Simulation summary

1. K2CaC2O6 (R-3m): DFT (PBEsol) static dielectric constant 7.2
2. Ge2Al2Te5 (P-3m1), on the lattice of Ge2Ga2Te5: rev-vdW-DF2 mean distance to the nearest neighbour 2.862 Å, mean distance from the Al site to its 6 nearest neighbours 2.872 Å
3. breithauptite (NiSb), +2% [0001] uniaxial strain, lateral dimensions fixed: DFT-LDA density of states within about 0.2 eV of the Fermi level 0.472 states/eV per atom, mean Fermi velocity 6.431 10⁵ m/s, energy relative to the unstrained cell 3.836 meV/atom, uniaxial stress, positive in tension 4.100 GPa
4. ZnSnPSb (I2_12_12_1): MACE-MPA-0+D3(BJ) (machine-learned potential) (remark: without LO-TO splitting) highest zone-center phonon frequency 310 cm-1